Calculated properties

C substituting for O, with H added, near the a-SiO2/a-InGaZnO4 interface (1.2 Å into the amorphous SiO2 from interface 1) was studied in DFT (r2SCAN) (remark: one site in one model; shallow levels aren't counted; the passivant doesn't stay bonded at the defect; includes a wider rearrangement of the stack), where its stable charge with the Fermi level at the VBM of amorphous InGaZnO4 equals 7 e and its stable charge with the Fermi level at the CBM of amorphous InGaZnO4 equals 0.00 e.